Calculated properties

1. P on Si's site near the interface of SiO2 on Si(001) (model 3), located in Si, interface 1 at a distance of 7.7 Å: HSE06 (remark: one site in one model; shallow levels aren't counted) stable defect charge at EF − EV = 0, with EV that of Si 1 e, stable charge state with the Fermi level at the conduction band minimum of Si 0.00 e
2. monoclinic HfO2, lithium interstitial adjacent to carbon at the oxygen position (Li_i–C_O), charge 0, spin 1/2, on the O site with 4 Hf at a mean 2.20 Å, about C1 symmetry, nucleus: O with 3 Hf at 2.04 to 2.15 Å, 2.9 Å from the atom with the most spin: HSE06 (remark: the sign means little, as η is near 1) electric quadrupole interaction constant eQV_zz/h of O-17 -0.71 MHz, EFG asymmetry (Vxx − Vyy)/Vzz 0.92